Computed values

## gas-phase dissociation 4-MeC6H4NH2 → C6H6N (SMILES Nc1cc[c]cc1) + CH3, parent molecule: 4-methylaniline
PBE0-D3(BJ)//ωB97X-D3(BJ) results
remark: not checked against measurements
bond cleavage energy at 0 K: 4.36 eV